[DFT-PBEsol] polar o-Hf0.5Zr0.5O2 with 6.25% of the cations replaced by Lu and 1.56% of the O sites left vacant as compensation, film constrained in plane to the (001) net of the polar phase, biaxially strained by 0%, own lowest-energy orientation, alloy modeled by one Hf15Zr15Lu2O63 SQS (remark: not checked against measurements): shortest edge of the pseudocubic cell = 5.045 Å, middle edge of the pseudocubic cell = 5.079 Å, longest edge of the pseudocubic cell = 5.248 Å